formula	case	functional	remark	out-of-plane internal field E_int in the film (positive if parallel to the polarization) [MV/cm]
short-circuited Ru(0001)/Hf0.5Zr0.5O2(111)/Ru(0001) capacitor with a polar Pca2_1 film	6 cation planes thick, ordered alloy, hcp Ru strained to fit the film, abrupt single-domain model, polarization counted from cubic fluorite, with Al in place of all the outermost cations and 1/2 O removed for each outermost cation at its top interface, polarized toward the top interface	RPBE on r2SCAN+rVV10 geometries	not checked against measurements	0.2
a shorted capacitor of tetragonal (P4mm) KNbO3 (001) between NbO2-ended SrNbO3(001) electrodes	17 cation planes thick, ending in KO, cubic perovskite SrNbO3 strained to fit the film, abrupt single-domain model, polarity named as it started	r2SCAN+rVV10	not checked against measurements; the film lost most of its polarization as it relaxed; sensitive to the k-mesh; carriers spilled into the film in r2SCAN+rVV10, so barriers and fields reflect a pinned band edge, not the interface; rough, as the potential in the film isn't linear	0.0
short-circuited Pt(111)/ZrO2(001)/Pt(111) capacitor with a polar Pca2_1 film	sharp-interface monodomain model, 8 cation planes, fcc Pt strained to the film's in-plane cell, cubic fluorite reference for P	PBEsol on r2SCAN+rVV10 geometries	not checked against measurements; the electrode is strained by up to 5.3%; an electrode reconstructed	0.5
short-circuited W(110)/Hf0.5Zr0.5O2(001)/W(110) capacitor with a polar Pca2_1 film	8 cation planes thick, ordered alloy, bcc W strained to fit the film, abrupt single-domain model, polarization counted from cubic fluorite, with 1/2 O added and 1/2 H added for each outermost cation at its top interface, polarized toward the top interface	RPBE on r2SCAN+rVV10 geometries	not checked against measurements	0.5
T-phase (P4mm) BaTiO3 (001) layer between two grounded Fe (001) contacts	single-domain BaO-terminated slab, 17 cation layers thick, bcc Fe constrained to the slab's in-plane lattice, abrupt contacts	LDA on r2SCAN+rVV10 geometries	not checked against measurements; sensitive to the k-mesh; carriers spilled into the film in r2SCAN+rVV10, so barriers and fields reflect a pinned band edge, not the interface	0.0
(001)-oriented SrRuO3/P4mm-PbTiO3/SrRuO3 heterostructure with RuO2-terminated electrodes under short-circuit boundary conditions	monodomain ferroelectric of 17 cation planes with PbO terminations, cubic-perovskite-type SrRuO3 epitaxially strained to it, atomically sharp interfaces	RPBE on r2SCAN+rVV10 geometries	not checked against measurements; a band edge is near the Fermi level in r2SCAN+rVV10, so carriers may spill into the film	-3.7
T-phase (P4mm) PbTiO3 (001) layer between two grounded Pt (001) contacts	21 cation planes thick, ending in PbO, fcc Pt strained to fit the film, abrupt single-domain model	PBEsol on r2SCAN+rVV10 geometries	not checked against measurements	-0.7
FE Hf0.5Zr0.5O2(001) (Pca2_1) between (001)-oriented rhodium plates with no voltage across them	8 cation layers, ordered cation arrangement, fcc rhodium pseudomorphic to the film, single ferroelectric domain, abrupt junctions, P relative to centrosymmetric cubic fluorite	TASK on r2SCAN+rVV10 geometries	not checked against measurements; the electrode is strained by up to 6.2%; an electrode reconstructed	2.5
short-circuited Ru(0001)/ZrO2(111)/Ru(0001) capacitor with a polar Pca2_1 film	monodomain layer 6 cation planes thick, abrupt junctions, hcp Ru strained to be commensurate with it, P taken as the difference from cubic fluorite	RPBE on r2SCAN+rVV10 geometries	not checked against measurements	1.3
polar Pca2_1 ZrO2(001) slab between two RhAl(110) electrodes held at the same potential	sharp-interface monodomain model, 8 cation planes, RhAl (CsCl prototype) strained to the film's in-plane cell, cubic fluorite reference for P	PBEsol on r2SCAN+rVV10 geometries	not checked against measurements	1.1
shorted capacitor of wurtzite Al0.67Sc0.33N (0001) on Pt(111) and under Al(111)	8 cation planes thick, ordered alloy with zigzag chains of the rarer cation, fcc Pt and fcc Al strained to fit the film, abrupt single-domain model, polarized toward the top interface	PBEsol on r2SCAN+rVV10 geometries	not checked against measurements	-4.0
wurtzite Zn0.67Mg0.33O(0001) film sandwiched between Ti-terminated TiN(111) electrodes under short-circuit conditions	thickness: 8 cation planes, alloy ordering: zigzag chains of the minority cation, electrodes: B1 TiN strained to the film, domain state: single	PBEsol on r2SCAN+rVV10 geometries	not checked against measurements; the electrode is strained by up to 6.1%; an interface reacted; carriers spilled into the film in r2SCAN+rVV10, so barriers and fields reflect a pinned band edge, not the interface	6.9
short-circuited TaC(111)/HfO2(001)/TaC(111) capacitor with a polar Pca2_1 film and Ta-terminated electrodes	d = 8 cation planes, B1-phase TaC strained to be commensurate with the film, one domain, abrupt junctions, P referred to the cubic fluorite parent phase	PBEsol on r2SCAN+rVV10 geometries	not checked against measurements	3.2
a shorted capacitor of wurtzite Al0.67Sc0.33N (0001) between Al(111) electrodes	8 cation planes thick, ordered alloy with zigzag chains of the rarer cation, fcc Al strained to fit the film, abrupt single-domain model, with 1/3 N removed and 1/3 O added for each outermost cation at its top interface, polarized away from the top interface	PBEsol on r2SCAN+rVV10 geometries	not checked against measurements	1.3
short-circuited Mo(110)/Hf0.5Zr0.5O2(001)/Mo(110) capacitor with a polar Pca2_1 film	8 cation layers thick, ordered alloy, bcc Mo strained to match the film, abrupt interfaces, single domain, polarization relative to cubic fluorite, 1/2 extra H per outermost cation at the top interface, P pointing toward that interface	RPBE on r2SCAN+rVV10 geometries	not checked against measurements	0.6
a shorted capacitor of tetragonal (P4mm) BaTiO3 (001) between Ir(001) electrodes	17 cation planes thick, ending in TiO2, fcc Ir strained to fit the film, abrupt single-domain model	TASK on r2SCAN+rVV10 geometries	not checked against measurements; carriers spilled into the film in r2SCAN+rVV10, so barriers and fields reflect a pinned band edge, not the interface	-2.5